Simulation summary

Ca₂Co₂Cu (Immm), parallel (FM) spin order by HSE12s → calculated energy gap 0.00 eV
Ge₄Ni₂TiZr (P4mm) by PBEsol+DMFT → calculated energy gap 0.00 eV
C₃H₉Br₂ITe (C2/c) by DFT-PBEsol → calculated energy gap 2.11 eV
Ge₂H₂S₃ (R3̄), pressure: 4.5 GPa by HSE06+D3 → calculated energy gap 3.05 eV